{"compound": "Heusler-type trimanganese silicide", "system": "substitutional Re on the Mn site (ReMn) (next to 4 Mn and 4 Si), 1 in 24", "method": "DFT (PBEsol)", "remark": "doubtful", "near-Fermi-level density of states (DOS, window half-width ≈ 0.4 eV) [states/eV per atom]": 0.948, "spin polarization P close to the Fermi level [%]": 62.17, "M_tot per cell [μB]": 8.958, "max. atomic spin moment ms [μB]": 2.255}
{"compound": "HfMoN", "space_group": "P4/nmm", "system": "substitutional Zr on the Hf site (ZrHf), 12.5% Zr", "method": "DFT (PBEsol)", "near-Fermi-level density of states (DOS, window half-width ≈ 0.4 eV) [states/eV per atom]": 0.415}
{"compound": "Ca₃La₅Se₈", "space_group": "R3̄m", "system": "neutral Se vacancy (VSe) (next to 3 Ca and 3 La), 32-atom cell", "method": "PBEsol+D3(BJ)", "near-Fermi-level density of states (DOS, window half-width ≈ 0.4 eV) [states/eV per atom]": 0.532}
{"compound": "Y₄CSeS₂", "space_group": "P2/m", "system": "substitutional I on the S site (IS) (site 2 of 2), 1 in 8", "method": "optPBE-vdW", "near-Fermi-level density of states (DOS, window half-width ≈ 0.4 eV) [states/eV per atom]": 0.313}
{"compound": "barium chromate(V) (Ba₃Cr₂O₈)", "space_group": "R3̄m", "system": "substitutional Ca on the Ba site (CaBa) (6-fold site), 1 in 6", "method": "DFT (PBEsol)", "remark": "doubtful: the cells may differ in a second way, such as a distortion that only some of them made, so their differences needn't come from the stated change", "near-Fermi-level density of states (DOS, window half-width ≈ 0.4 eV) [states/eV per atom]": 0.400}
{"compound": "Ti₃TaN", "space_group": "Pm3̄m", "system": "neutral Ti vacancy (VTi), 40-atom cell", "method": "DFT (PBEsol)", "near-Fermi-level density of states (DOS, window half-width ≈ 0.4 eV) [states/eV per atom]": 0.770}
{"compound": "Pd₂Au₅Ag", "space_group": "Pbam", "system": "substitutional Cd on the Au site (CdAu) (site 1 of 3), 1 in 20", "method": "r²SCAN+SOC", "near-Fermi-level density of states (DOS, window half-width ≈ 0.4 eV) [states/eV per atom]": 0.310}
{"compound": "Ta₃W₂Mo₂P₇", "space_group": "P3m1", "method": "DFT (LDA)", "near-Fermi-level density of states (DOS, window half-width ≈ 0.4 eV) [states/eV per atom]": 0.362}
{"compound": "CaCuAsF", "space_group": "P4/nmm", "method": "DFT (LDA)", "near-Fermi-level density of states (DOS, window half-width ≈ 0.4 eV) [states/eV per atom]": 0.397}
{"compound": "LaCoGe₃", "space_group": "I4mm", "system": "substitutional Sn on the Ge site (SnGe) (5-fold site), 1 in 15", "method": "DFT (r2SCAN)", "near-Fermi-level density of states (DOS, window half-width ≈ 0.4 eV) [states/eV per atom]": 0.377}
{"compound": "TaMoN", "space_group": "P4/nmm", "method": "DFT (PBEsol)", "near-Fermi-level density of states (DOS, window half-width ≈ 0.4 eV) [states/eV per atom]": 0.280}
{"compound": "CuAl2-type iron digermanide", "system": "substitutional Pt on the Fe site (PtFe), 1 in 8", "method": "DFT (r2SCAN)", "near-Fermi-level density of states (DOS, window half-width ≈ 0.4 eV) [states/eV per atom]": 0.430, "spin polarization P close to the Fermi level [%]": -16.40, "M_tot per cell [μB]": 10.72, "max. atomic spin moment ms [μB]": 2.235}